First-principles data

FeHo2C4 in Ibam, (011)-oriented surface, outermost layer C, subsurface HoC by r²SCAN => isotropic surface stress f (tensile positive) -0.2 N/m